compound, space group, system, method, remark, result
ZrNi2Si2, I4/mmm, "(100) surface, 11.2 Å film", vdW-DF-cx, doubtful: it includes the strain energy of another functional's geometry, surface energy γ 2.7 J/m^2
Mn6Co5Ge (manganese cobalt germanide), "Cmmm, orthorhombic", "(010) facet, 12.1 Å thick film", DFT (PBEsol), -, work function 4.8 eV
CsRbCd2As2 (cesium rubidium cadmium arsenide), "P4mm, tetragonal", -, mBEEF, -, volume 32 Å³/atom
intermetallic TaRuCu3Pt, "R3m, rhombohedral", -, HSE03, -, N(E) within ~0.4 eV of EF 0.674 states/eV per atom
Rh5Zn4Si (rhodium zinc silicide), "P4/mmm, tetragonal", "(110) facet, 6.2 Å thick film", r2SCAN+SOC, doubtful: it includes the strain energy of another functional's geometry, surface energy γ 1.9 J/m^2
FrVTe2 (francium vanadium telluride), "C2/c, monoclinic", "(001) facet, 8.5 Å thick film", r2SCAN+D3(BJ), -, maximum spin magnetic moment on a single atom 2.233 μ_B
intermetallic PdAu2Cu4Sn5, "P3m1, trigonal", "nickel at the copper position (site 1 of 4), substituted fraction x = 1/12", HSE06 hybrid DFT, -, N(E) within ~0.4 eV of EF 0.341 states/eV per atom
β-MoSi2, -, "platinum at the silicon position, substituted fraction x = 1/18", DFT (PBEsol), -, substitution energy E_sub 1.0 eV
intermetallic Ir2AuZn3, "P2/m, monoclinic", -, r2SCAN meta-GGA, -, lattice constant a 4.215 Å; cell parameter along the b axis 3.156 Å; lattice parameter c 6.689 Å; mass density 15.29 g/cc; average nearest-neighbor distance 2.601 Å; mean nearest-neighbour (NN) distance of gold for a coordination number of 14 2.823 Å
TiV2Mn, Immm, -, r2SCAN+rVV10, -, N(E) within ~0.4 eV of EF 0.967 states/eV per atom
MgHgS2 (magnesium mercury sulfide), "Cm, monoclinic", "(010) facet, 9.4 Å thick film", HSE06 hybrid DFT, doubtful: the cell's symmetry or starting geometry may have kept it from a lower structure, electron affinity 4.0 eV
ScCu4P2, P42/mnm, "neutral Sc-on-Cu antisite, 28-atom cell, from the pure elements", GAM, doubtful: it includes the strain energy of another functional's geometry, defect formation energy 0.4 eV
intermetallic Ag14GaSn, "Amm2, orthorhombic", "neutral silver vacancy defect (site 7 of 7), 32-atom host supercell, chemical potentials taken from the elemental phases", SG4, doubtful: it includes the strain energy of another functional's geometry, defect formation energy 1.0 eV
Ge2VF8, "C2/m, monoclinic", "neutral interstitial lithium, simulation box of 33 atoms", HSE06+D3(BJ), doubtful, computed largest energy gap near the Fermi level 2.115 eV
KBC4N4, "I41/a, tetragonal", "neutral carbon self-interstitial, 40-atom host supercell, chemical potentials taken from the elemental phases", DFT (PBEsol), -, defect formation energy 2.3 eV
(10-10) intermetallic Sc2HfZn6 surface, "P6/mmm, hexagonal", 12.9 Å thick film, optB88-vdW, doubtful: it includes the strain energy of another functional's geometry, surface energy γ 1.6 J/m^2
intermetallic MgLa2Al7, "P-4m2, tetragonal", "cadmium at the aluminum position (site 1 of 5), substituted fraction x = 1/28", HSE06 hybrid DFT, -, substitution energy E_sub -0.1 eV
intermetallic ZrPdAg, "P63/mmc, hexagonal", -, EAM (force field), -, lowest q = 0 optical phonon frequency ν_opt (minus sign if imaginary) -62.70 cm⁻¹
RbMgCl3, P63/mmc, "neutral Mg vacancy, 40-atom cell", DD-r2SCANH, "doubtful: the run may have ended in a false, metastable or unconverged electronic or spin state", computed largest energy gap near the Fermi level 6.665 eV; computed E_LUMO − E_HOMO 0.000 eV; maximum spin magnetic moment on a single atom 0.359 μ_B
(001) intermetallic MnAu2Sn6 surface, "Immm, orthorhombic", 7.1 Å thick film, r2SCAN meta-GGA, -, N(E) within ~0.2 eV of EF 0.580 states/eV per atom; DOS spin polarization near EF -22.94 %; maximum spin magnetic moment on a single atom 3.288 μ_B
(100) Zn2NBr surface, "Pna21, orthorhombic", 12.4 Å thick film, HSE06 hybrid DFT, doubtful: it includes the strain energy of another functional's geometry, surface energy γ 0.6 J/m^2
intermetallic Pt2Pd3Zn2, "C2/m, monoclinic", -, DFT (PBEsol), without LO-TO splitting, maximum zone-center phonon frequency (no LO-TO splitting) 206 cm⁻¹
intermetallic ZrFe4Al8, "I4/mmm, tetragonal", -, PBEsol+DMFT, -, long-time d-shell moment in the paramagnet (maximum over sites) 0.903 μ_B; largest instantaneous d-shell magnetic moment 1.863 μ_B
CaPuO4 (calcium plutonium oxide), "R-3m, rhombohedral", -, HSE06 hybrid DFT, -, maximum spin magnetic moment on a single atom 2.370 μ_B